Computed values

- Rh (#225), tungsten as a solute on the (111) face, unreconstructed vicinal (332) surface, close-packed B-type steps (triangular microfacet), terrace width 12.3 Å, one W per 8.0 Å of step length, relative to W substituting for a surface Rh atom at the terrace center: RPBE on rescaled PBEsol geometries (remark: not checked against measurements; a single point with large forces left, so relaxing it would change the energy) relative energy of the solute on a step-edge Rh lattice site 0.25 eV, substitutional site energy at a surface-layer Rh position at the step bottom -0.60 eV, energy of the adatom site at the step, with the extra Rh atom at its bulk chemical potential 1.18 eV, relative energy of the adatom-on-terrace configuration (additional Rh atom taken at the bulk energy per atom) 2.19 eV
- uncovered (111) face of copper, C atom (bonded to H, O and 2 C; C-O 1.44 Å, C-C 1.51 Å; one of 3 alike) of intact adsorbed Ti(OiPr)4, at a coverage of 0.67/nm²: r²SCAN on r²SCAN+rVV10 geometries ground-state QTAIM charge of C 0.50 e, Bader charge of C with the core hole (hole charge included) -0.57 e, number of electrons gained by the adsorbate on core-hole formation from Bader analysis, which overestimates the charge transfer 0.46
- clean (2×2)-reconstructed InAs(111)B surface, neutral Ga atom on In's site, in-plane supercell area 1.92 nm²: ωB97M-V//r²SCAN+rVV10 (remark: r2SCAN+rVV10 missed its lab check) subsurface segregation energy from layer 6 to layer 2, negative if favored -0.17 eV, E$_{seg}$, 6th → 4th layer (negative if favorable) 0.10 eV
- GaSb (F-43m) with Mg on 1.56% of the Ga sites (2.7×10²⁰ cm⁻³), periodic array of neutral dopants, at the undoped r2SCAN+rVV10 lattice, no spin-orbit coupling: TASK on r²SCAN geometries (remark: not checked against measurements) E$_{VBM}$ − E$_{F}$ (pristine host, rigid bands, equal hole concentration) 0.175 eV, density of states at the Fermi energy for a rigid-band model of the pristine host with equal hole density 2.5e+21 per eV per cm³
- clean Ta(110) single-crystal surface, ordered monolayer of the phosphonic acid C12H24F3O3P (R-PO(OH)2 → RPO3H* + ½ H2, R = 12,12,12-trifluorododecyl): r²SCAN+rVV10 on rev-vdW-DF2 geometries (remark: this kind of calculation missed its lab check) surface density that minimises the energy per adsorbed molecule (3.26, 3.72 and 4.35 compared) 3.26 molecules/nm²
- ruthenium acetylacetonate Ru(acac)3 on ruthenium (10$\bar{1}$5) precovered with silicon at 5.9 atoms/nm², 1.69 nm² cell, acac: acetylacetonate: RPBE//rev-vdW-DF2 (remark: the same calculation in rev-vdW-DF2 missed its lab check on clean surfaces) surface binding energy of the adsorbate, E$_{b}$ (negative if bound) 1.65 eV
- reaction Ir(EtCp)(cod)* → Ir(cyclo[CCH2CH2CHCHCH2CH2CH])(EtCp)* + H* on Ir(211) precovered with 7.7 CO per nm², 1.82 nm² cell, cod: 1,5-cyclooctadiene: harmonic transition-state theory on RPBE//rev-vdW-DF2 (remark: the barrier may be too high, as the path starts above the reactants' lowest state; may be too fast, as any rise to the separated fragments isn't counted; the reactant is unbound in this method, so this means little) lg(k$_{fwd}$/s⁻¹) at 200 °C -17.1, lg(k$_{fwd}$/s⁻¹) at 300 °C -11.9, lg(k$_{fwd}$/s⁻¹) at 400 °C -8.3
- α-Al2O3 (R-3c), C on O's site next to Y on Al's site, charge -1, spin 1/2, about C1 symmetry, nucleus: O with 3 Al at 1.81 to 1.95 Å and 1 Y at 2.12 Å, 4.2 Å from the atom with the most spin: PBEsol on HSE06 geometries isotropic ¹⁷O hyperfine constant A$_{iso}$ -9.89 MHz, anisotropic part b of the ¹⁷O hyperfine interaction (A∥ = a$_{iso}$ + 2b) -3.56 MHz, C$_{Q}$(¹⁷O) 2.93 MHz, Voronoi spin population of the atom 0.021 electrons